{"formula": "In4AlN4Sb", "sg": "R3m", "case": "(0001) biaxial strain, ε = -1%", "xc": "SOGGA", "density of states within about 0.2 eV of the Fermi level [states/eV per atom]": 0.161}
{"formula": "CeNi3B2", "sg": "P6/mmm", "xc": "WC", "density of states within about 0.2 eV of the Fermi level [states/eV per atom]": 1.370}
{"formula": "Ti2Ta2Nb2C3", "sg": "C2/m", "case": "uniaxial strain ε = +1.5% along [100]", "xc": "PBEsol", "density of states within about 0.2 eV of the Fermi level [states/eV per atom]": 0.556, "energy relative to the unstrained cell [meV/atom]": 1.209, "uniaxial stress, positive in tension [GPa]": 1.732}
{"formula": "ZrPd5Ga", "sg": "P4/mmm", "case": "uniaxial strain ε = +1% along [001]", "xc": "PBEsol", "density of states within about 0.2 eV of the Fermi level [states/eV per atom]": 0.180, "energy relative to the unstrained cell [meV/atom]": 0.602, "uniaxial stress, positive in tension [GPa]": 1.155}
{"formula": "B2 TiCo", "sg": "Pm-3m", "xc": "TPSS", "density of states within about 0.2 eV of the Fermi level [states/eV per atom]": 0.783, "mean Fermi velocity [10⁵ m/s]": 3.848, "spin polarisation near the Fermi level [%]": 63.92, "largest spin moment on one atom [μB]": 0.991}
{"formula": "SrAg4Zn", "sg": "P-6m2", "case": "+1% biaxial strain in the (0001) plane", "xc": "rMS-RPBEl", "remark": "doubtful", "density of states within about 0.2 eV of the Fermi level [states/eV per atom]": 0.440}
{"formula": "Br", "sg": "I4/mmm", "xc": "HSE06+D3(BJ)", "remark": "doubtful: the k-mesh, or the interpolation on it, may be too coarse", "density of states within about 0.2 eV of the Fermi level [states/eV per atom]": 0.257, "mean Fermi velocity [10⁵ m/s]": 20.62}
{"formula": "MoIr2Co", "sg": "Cmcm", "xc": "LAK", "density of states within about 0.2 eV of the Fermi level [states/eV per atom]": 0.824}
{"formula": "Zr4TiC4", "sg": "I4/m", "xc": "HISS+SOC", "density of states within about 0.2 eV of the Fermi level [states/eV per atom]": 0.242}
{"formula": "Ti5C4N", "sg": "Immm", "case": "(010) biaxial strain, ε = +0.75%", "xc": "OFR2", "density of states within about 0.2 eV of the Fermi level [states/eV per atom]": 0.198}
{"formula": "Ba2IrZnSe6", "sg": "Fm-3m", "xc": "BLYP", "density of states within about 0.2 eV of the Fermi level [states/eV per atom]": 1.480}
{"formula": "Al2Ir", "sg": "I41/amd", "case": "on the lattice of Al2Cu", "xc": "LDA", "density of states within about 0.2 eV of the Fermi level [states/eV per atom]": 0.380}
{"formula": "Ba4NiAu", "sg": "C2/m", "xc": "LDA", "density of states within about 0.2 eV of the Fermi level [states/eV per atom]": 0.637}
{"formula": "MnRuRhGe", "sg": "F-43m", "xc": "PBEsol", "density of states within about 0.2 eV of the Fermi level [states/eV per atom]": 0.595, "mean Fermi velocity [10⁵ m/s]": 2.291, "spin polarisation near the Fermi level [%]": 95.12, "shear modulus (Hill average) [GPa]": 99.10, "Young's modulus (Hill average) [GPa]": 261.0, "elastic constant C11 [GPa]": 331.9}
{"formula": "Ti2TaSn", "sg": "P4_2/mmc", "case": "(001) biaxial strain, ε = +1%", "xc": "PBEsol", "density of states within about 0.2 eV of the Fermi level [states/eV per atom]": 1.643, "energy relative to the unstrained cell [meV/atom]": 3.177, "mean in-plane stress, positive in tension [GPa]": 2.696}
{"formula": "Ta4AlW5", "sg": "P4/mmm", "case": "(100) biaxial strain, ε = -2.4%", "xc": "MS1", "density of states within about 0.2 eV of the Fermi level [states/eV per atom]": 0.660}